DFT results

Crystal, Space group, System, Theory, Remark, Result
gaseous CoO, -, name: cobalt monoxide, binary-encounter-Bethe (BEB) theory on Hartree-Fock orbitals with an ωB97M-V threshold, not checked against measurements; Hartree-Fock's electronic state may differ from DFT's, peak total electron-impact ionization cross section 4.53 Å²; electron energy at the peak of the ionization cross section 90 eV
W(110) with 0.9 Cl/nm² on the terrace, -, "etch step *W + *Cl → WCl(g) (the W is an adatom, and takes Cl from the terrace), cell area 1.13 nm²", RPBE//r²SCAN+rVV10, not checked against measurements, "reaction energy (to the adsorbed products, before desorption) 0.20 eV; reaction energy (to the adsorbed product in its lowest form found) -0.30 eV"
"slab model of the tetragonal ZrO2 (100) surface (P42/nmc, free-standing, 4 cation layers)", -, "clean slab, indexed to a 3.6 × 3.6 × 5.2 Å bulk cell", HSE06 on r²SCAN+rVV10 geometries, "not checked against measurements; the film left that phase as it relaxed, and what it became depends on the search; the k-mesh can miss a band edge", ionisation energy (mean of both faces) 6.83 eV; electron affinity (mean of both faces) 1.76 eV; computed band gap (counting any surface states) 5.08 eV
Nb2Se3, P21/m, "r2SCAN-relaxed structure, b < a < c", r²SCAN with spin–orbit coupling, -, mean Fermi velocity 2.75 ×10⁵ m/s
polar o-phase (Pca21) HfO2 containing uncompensated O vacancies at a site concentration of 1.56%, -, "(111) film at +2% biaxial strain, Hf32O63 cell, uniform polarization reversal through the tetragonal structure", r²SCAN+rVV10, not checked against measurements, "switching barrier 66.4 meV per formula unit; energy of the reversed state relative to the start, with the dopants left in place 2.1 meV per formula unit; spontaneous polarization (half the charge switched along c) 49.3 μC/cm²; spontaneous polarization (normal to the film) 28.2 μC/cm²"
TlTe, I4/mcm, r²SCAN geometry, LAK, "without dispersion, so weakly bound layers or chains may lie too far apart", "product ρλ of resistivity and mean free path (constant mean free path, along a) 143 ×10⁻¹⁶ Ω m²; product ρλ of resistivity and mean free path (constant mean free path, along c) 25.6 ×10⁻¹⁶ Ω m²; product ρλ of resistivity and mean free path (constant mean free path, from the conductivity's mean over directions) 56.5 ×10⁻¹⁶ Ω m²"
gaseous LaI3, -, -, PBE0-D3(BJ), -, dipole moment 0.84 D; HOMO energy -7.72 eV; computed HOMO-LUMO gap 4.89 eV; zero-point energy 3.6 kJ/mol; standard entropy at 298 K 403 J/(mol K); harmonic wavenumber of the strongest infrared band 198 cm-1
InGaZnO4, P2/m, "silver substituting for gallium (Ag_Ga), cation-ordered phase, lowest-total-energy configuration at each defect charge", DD-r²SCAN, not checked against measurements, transition level above valence band (0/-1) 1.94 eV; pressure coefficient of the transition level's height above the valence band (0/-1) 13 meV/GPa; pressure coefficient of the transition level's depth below the conduction band (0/-1) 10 meV/GPa
HfZrO4, Pc, "F on O's site next to Si on Hf's site, polar orthorhombic phase, Hf and Zr in alternate (001) planes, charge +1, on the O site with 2 Hf at 2.04 to 2.13 Å and 1 Zr at 2.17 Å, atom: F with 1 Hf at 2.07 Å, 1 Zr at 2.19 Å and 1 O at 2.63 Å, part of the defect", r²SCAN ΔSCF, "such values missed their lab check, which had only other elements", core-level F 1s binding-energy shift (relative to F on O's site at charge +1) -0.86 eV; initial-state part of the F 1s shift (relative to F on O's site at charge +1) -0.86 eV; final-state (screening) part of the F 1s shift (relative to F on O's site at charge +1) 0.00 eV
amorphous In-Zn-O with In:Zn = 1:3, -, "O atom (bonded to 3 Zn; to 4 Zn without the defect; 1.62 Å from the defect) at an O vacancy holding two H (charge +2; as one H on metal and a hydroxyl; the missing O was bonded to 1 In and 3 Zn; nearest metals Zn at 1.9 Å, Zn at 1.9 Å, In at 2.4 Å, Zn at 2.5 Å and Zn at 3.0 Å)", DFT-r2SCAN, "such values missed their lab check; a learned potential made the glass; the sign means little, as η is near 1", quadrupole coupling C_Q of ¹⁷O -3.42 MHz; field-gradient asymmetry η 0.94
electron-impact fragmentation of CF3OCF=CF2 gas into the cation CF2OCFCF2⁺ and the atomic anion F⁻, -, parent molecule: perfluoro(methyl vinyl ether), CCSD(T)//ωB97X-D3(BJ), not checked against measurements, thermochemical threshold energy at 0 K 10.18 eV
the aqueous cleavage of the Si-N bond of Si(OH)3-N(SiH3)2 (a cluster model of silicon nitride) by water (helped by F⁻), -, "3 further explicit waters, etchant at 1 mol/L, direct path with no adduct", ωB97M-V/SMD//B3LYP-D4, this method missed its lab check, "electronic energy of the reactant complex relative to the separated reactants -65.2 kJ/mol; electronic energy of the transition state relative to the separated reactants (Si-O forms, Si-N breaks and H transfer) 27.5 kJ/mol; electronic energy of the product complex relative to the separated reactants -82.3 kJ/mol"
BSG oxide with a 4:15 B-to-Si atomic ratio (simulation cell Si30B8O72), -, "one Ar atom, site of lowest insertion energy in one supercell, nearest atom of the unperturbed glass 3.39 Å from its center, tightest contact Ar–O 3.41 Å", PBE0-D3(BJ) on r²SCAN+rVV10 geometries, not checked against measurements; the glass is a bond-switching model, "solution energy (from the free gas, negative if bound) -0.25 eV"
SiH2Cl on Cu(111), -, -, rev-vdW-DF2, -, shortest bond from adsorbate Si to surface Cu 2.29 Å; shortest bond from adsorbate H to surface Cu 1.74 Å; longest Si-H bond length within the adsorbate 1.60 Å; Si-Cl bond length within the adsorbate 2.13 Å
Sr-doped polar orthorhombic ZrO2 (Pca2₁) with Sr on 3.12% of cation sites and charge-compensating vacancies on 1.56% of O sites, -, "(111) film, in-plane biaxial strain +1%, a single quasi-random Zr31SrO63 configuration, best (lowest) unconstrained path found for reversing P in 32 f.u.", DFT (LDA), not checked against measurements, switching barrier 19.8 meV per formula unit
the reactant complex of the gas-phase oxidative addition Ru(C6H6) + HI → RuH(C6H6)I, -, triplet, PBE0-D3(BJ)//ωB97X-D3(BJ) (ωB97X-V for some structures), not checked against measurements, enthalpy at 298 K relative to the separated reactants -80.3 kJ/mol
ZrCl4 on clean β-Ga2O3(010), -, "coverage 0.73 per nm², reacted: split into ZrCl3 (on Ga and O) and Cl (on Ga), 1 Zr-Cl bond opened", ωB97M-V//r²SCAN+rVV10, "not checked against measurements; the surface is metastable, as it has a lower form; other products may be lower", reactive adsorption energy from the gas (negative if exothermic) -4.60 eV
AbA/BaB/AbA-stacked 3-layer WSe2, -, "anion positions in capital letters, lowest atomic plane first", DFT (LDA), not checked against measurements, lattice constant (fixed at the lone layer's) 3.252 Å; electrostatic potential step (vacuum above minus below) 0.0 mV; out-of-plane 2D polarization (positive upward) 0.000 pC/m
beta-Si3N4, -, "carbon substituting for nitrogen adjacent to a silicon antisite on the nitrogen site (C_N–Si_N), defect charge 0, at the N position coordinated by 3 silicon atoms at 1.73 Å", DFT-r2SCAN, such values missed their lab check, initial-state N 1s binding-energy shift from the perfect crystal (mean over 3 atoms 2.7 Å from the defect's centre) -0.22 eV; initial-state N 1s binding-energy shift from the perfect crystal (mean over 3 atoms 3.1 Å from the defect's centre) -0.05 eV; initial-state N 1s binding-energy shift from the perfect crystal (mean over 2 atoms 3.4 Å from the defect's centre) -0.15 eV; initial-state N 1s binding-energy shift from the perfect crystal (one atom 4.3 Å from the defect's centre) 0.53 eV
diamond-cubic Ge, Fd-3m, "Ga on Ge's site next to interstitial H, at the measured lattice, charge 0, atom: Ge with 1 H at 1.58 Å and 3 Ge at 2.43 Å, 1.6 Å from the defect", r²SCAN ΔSCF, such values missed their lab check; one k-point can split like atoms by about 0.3 eV, core-level Ge 2p binding-energy shift (relative to the perfect crystal) 0.33 eV; initial-state part of the Ge 2p shift (relative to the perfect crystal) 0.26 eV; final-state (screening) part of the Ge 2p shift (relative to the perfect crystal) 0.07 eV
α-cristobalite SiO2(101) with 4.9 NH2 per nm², -, "band of the C-H stretch of CH2 bonded to C and N (the lower in wavenumber of 2 such; 5 modes per cell) at the reacting site after the step N-H* + Hf(NEtMe)4 → N-Hf(NEtMe)3* + HNEtMe, 1.6 nm² cell", DFT-PBEsol, one of several forms of this termination; the product may have lower forms, mean length of the stretching bonds 1.115 Å
3R-MoS2, R3m, Ga on Mo's site, r²SCAN+rVV10, -, "distance from the Ga atom to its nearest neighbour, S (charge -3) 2.42 Å; displacement of the Ga atom from the lattice site (charge -3) 0.02 Å"
thermal ALD of Ru on Ru(10-15) using Ru(Me-amd)2(CO)2 and N2H4, -, "doses: 10 Pa for 2 s then 100 Pa for 10 s, with 5 s purges, Me-amd: N,N'-dimethylacetamidinate", a mean-field microkinetic model on rev-vdW-DF2 (worse than guessing on published processes), "this model missed its lab check; every site acts as a step edge in the model; the precursor already loosens a ligand as it lands; the model has no sink for the precursor's carbon, so any that stays limits growth; by-products leave only because the model's crowding weakens their binding; self-limited growth", net Ru growth per cycle (300 °C) 0.36 atoms/nm²; net Ru growth per cycle (400 °C) 1.1 atoms/nm²
CHCH(O)CHC* + O* → CCHCH(C)O* + OH* on Ir(111), -, -, r²SCAN+rVV10//rev-vdW-DF2, the same calculation in rev-vdW-DF2 missed its lab check; a much lower path may exist, activation barrier from the separately adsorbed reactants 1.68 eV
amorphous In-Zn oxide (In:Zn = 1:1), -, "O atom (neighbours Zn at 1.85 Å (which has 4 O), In at 2.13 Å (6 O), In at 2.19 Å (6 O); 3.82 Å from the defect) at an O vacancy (charge 0; the missing O was bonded to 4 In; nearest metals In at 1.7 Å, In at 2.2 Å, In at 2.3 Å, In at 2.6 Å and Zn at 3.1 Å), 1 eV broadening, energy scale calibrated to ZnO's measured peak", r²SCAN with a full core hole, not checked against measurements; a learned potential made the glass; includes a lasting rearrangement of the glass, peak cross-section of the O K-edge absorption (1st of 4 peaks) 0.89 Mb; peak cross-section of the O K-edge absorption (2nd of 4 peaks) 0.56 Mb; peak cross-section of the O K-edge absorption (3rd of 4 peaks) 0.63 Mb; peak cross-section of the O K-edge absorption (4th of 4 peaks) 0.46 Mb
freestanding (110)-oriented monoclinic HfO2 (P21/c) thin film with a thickness of 8 cation layers, -, "pristine surfaces, ε_biaxial = +3%", r²SCAN+rVV10, not checked against measurements, "mean bond length in cation layer 1 (counted from the surface, mean of both faces) 2.078 Å; mean bond length in cation layer 2 (counted from the surface, mean of both faces) 2.134 Å; mean bond length in cation layer 3 (counted from the surface, mean of both faces) 2.129 Å; mean bond length in cation layer 4 (counted from the surface, mean of both faces) 2.140 Å"
Si(001)-(2×1) surface terminated with hydrogen except at the reaction site, -, "band of the symmetric Si-H stretch of SiH3 bonded to Si (2 modes per cell) at the reacting site after the step Si2H6(g) → SiH3* + SiH3* (at the two atoms of one dimer (bare Si and bare Si)), simulation cell of 2.4 nm²", rev-vdW-DF2, the product may have lower forms, mean length of the stretching bonds 1.497 Å
single Nb-for-Si substitution in the terminating Co/Si plane of CoSi(100), -, -, RPBE on rescaled rev-vdW-DF2 geometries, the same calculation in rev-vdW-DF2 missed its lab check on pure metals; the clean slab may be magnetic, "substitution energy (Nb taken from solid Nb, Si returned to solid Si) 0.99 eV"
hydroxylated wurtzite ZnO(0001) (5.6 bridging OH/nm²), -, "C atom (in C2H5O3Zn; bonded to 2 H, O and C) of the adsorbed product of the step O-ZnEt* + O3 → O-Zn(CH2CH2-OOOH)* (earlier: ZnEt2 binds at O-H and loses Et as C2H6), θ = 0.92 nm⁻²", PBEsol ΔSCF on r²SCAN+rVV10 geometries, "its lab check passed, but had no case like this; the slab has an unscreened polarization field; the slab's own field lowers the top's lines by roughly 0.2 eV against the substrate's; the product may have lower forms", "core-level C 1s binding energy (from the vacuum level of the adsorbate-free surface, calibrated to one measured line) 289.74 eV"
4H-SiC, -, "carbon–silicon divacancy (v_C–v_Si), 4H polytype, charge -3, spin 1/2, on the hexagonal site of C and the quasi-cubic site of Si, about Cs symmetry, nucleus: Si with 3 C at 1.90 to 1.95 Å, 3.06 Å from the atom with the most spin, mean of 2 alike", r²SCAN on HSE06 geometries, -, net spin on the atom (in its Voronoi cell) 0.097 electrons
GaAs, P63mc, "slip by 1/3[1-100] on the (0001) plane, glide set", DFT-r2SCAN, not checked against measurements, unstable stacking fault energy (relaxed only along the normal) 1305 mJ/m²; fraction of the slip at the energy's maximum (relaxed only along the normal) 0.5; greatest restoring stress (relaxed only along the normal) 18.69 GPa; fault energy after the whole slip (relaxed only along the normal) -37.2 mJ/m²
gaseous IrCp2, -, name: bis(cyclopentadienyl)iridium, ωB97X-D3(BJ), -, shortest Ir-C distance (center to ligand) 2.212 Å; longest Ir-C distance (center to ligand) 2.410 Å; Cp-Ir-Cp angle 180 degrees